crystal; system; method; remark; result
Ru(0001) (clean); band of the scissor of CH2 bonded to C and three Ru (2 modes per cell) at the reacting site after the step ZnEt* → Zn* + Et* (earlier: ZnEt2 dissociates at its bond to Et), 1.0 nm² surface cell; r2SCAN+rVV10; "such values missed their lab check in r2SCAN+rVV10; the product may have lower forms"; "lower end of the band's harmonic frequency range 1193 cm-1; maximum harmonic wavenumber among the band's modes 1198 cm-1"
Q³ α-cristobalite SiO2(101) surface (4.9 SiOH nm⁻²); "band of the Si-O stretch of OH bonded to Si (mixed with the bend of OH bonded to Si; motion of the slab's own bonds; 9 modes per cell) at the reacting site before the step O-SiMe3* + AlCl3 → O-AlCl2* + SiMe3Cl (earlier: SiMe3(NMe2) binds at O-H and loses NMe2 as HNMe2), 1.6 nm² surface cell"; r2SCAN+rVV10; such values missed their lab check in r2SCAN+rVV10; "lower end of the band's harmonic frequency range 889 cm-1; maximum harmonic wavenumber among the band's modes 975 cm-1; harmonic frequency (E ⊥ surface) 933 cm-1; infrared absorption wavenumber (harmonic approx., in-plane field) 912 cm-1"